First-principles data

hydroxylated ($\bar{1}$11) surface of monoclinic HfO$_2$ with 2.3 terminal OH/nm² and 2.3 bridging OH/nm², band of the Hf-O stretch of OH bonded to Hf (mixed with the torsion of OH bonded to Hf; one mode per cell) at the reacting site before the step OH* + CF3COOH → O2CCF3* + H2O, lateral cell size 1.3 nm² by r²SCAN+rVV10 => participation of the named motion in the band 75 %